V2O2ClBr, sheet, +2.4% biaxial strain in its plane | DFT-PBE | mean distance to the nearest neighbour 2.140 Å | height between the outermost atoms 5.101 Å | shortest distance from V to its first shell of neighbours 1.975 Å | longest distance from V to its first shell of neighbours 2.393 Å
SnGeSe₂, ultrathin sheet, under an in-plane biaxial strain of +3.6% | rev-vdW-DF2 | mean distance to the nearest neighbour 2.618 Å | height between the outermost atoms 8.305 Å | shortest distance from Sn to its first shell of neighbours 2.736 Å
YReFe₂Si₂ in Cmmm, fixed YReRu₂Si₂ cell | DFT-PBE | mean distance to the nearest neighbour 2.553 Å | mean distance from the Fe site to its 8 nearest neighbours 2.601 Å
CaMg₂As₂ in P3̄m1, (0001) biaxial strain, ε∥ = +1.6%, ε⊥ = 0 | DFT-PBEsol | mean distance to the nearest neighbour 2.756 Å | shortest distance from As to its first shell of neighbours 2.675 Å | longest distance from As to its first shell of neighbours 3.083 Å
CsO in Immm, on the lattice of RbO | DFT-PBE | mean distance to the nearest neighbour 2.191 Å | mean distance from the Cs site to its 6 nearest neighbours 2.892 Å
KScTi₂O₆ in Amm2, fixed KScZr₂O₆ cell | DFT-PBE | mean distance to the nearest neighbour 1.963 Å | mean distance from the Ti site to its 6 nearest neighbours 2.128 Å
Pb₃Si₅ in P3m1, sheared by +4.5% between the [112̄0] and [11̄00] axes | rev-vdW-DF2 | mean distance to the nearest neighbour 2.487 Å | shortest distance from Si to its first shell of neighbours 2.314 Å | longest distance from Si to its first shell of neighbours 2.359 Å
TaPtS₂Se₂ in P3̄m1, (0001) biaxial strain, ε∥ = +1%, ε⊥ = 0 | PBE+D3(BJ) | mean distance to the nearest neighbour 2.500 Å | shortest distance from Pt to its first shell of neighbours 2.388 Å | longest distance from Pt to its first shell of neighbours 2.388 Å
K₂Na₂H₄SeS₃ in Cm, sheared by +6.75% between the [100] and [010] axes | DFT (r2SCAN) | mean distance to the nearest neighbour 1.847 Å | shortest distance from H to its first shell of neighbours 1.344 Å | longest distance from H to its first shell of neighbours 1.468 Å
NaLa₂FeO₆ in R3̄, (112̄0) biaxial strain, ε∥ = +2%, ε⊥ = 0 | DFT-PBEsol | mean distance to the nearest neighbour 1.999 Å | shortest distance from Na to its first shell of neighbours 2.242 Å | longest distance from Na to its first shell of neighbours 2.272 Å
Pd₂GeSi in P2₁/m, (001) biaxial strain, ε∥ = +2.4%, ε⊥ = 0 | DFT-PBEsol | mean distance to the nearest neighbour 2.475 Å | shortest distance from Pd to its first shell of neighbours 2.444 Å | longest distance from Pd to its first shell of neighbours 3.083 Å
Mo₂NbS₅Se, ultrathin sheet | DFT-PBE | mean distance to the nearest neighbour 2.435 Å | height between the outermost atoms 3.293 Å | lattice constant a 3.276 Å | lattice constant b 17.00 Å | mean distance from the Nb site to its 6 nearest neighbours 2.464 Å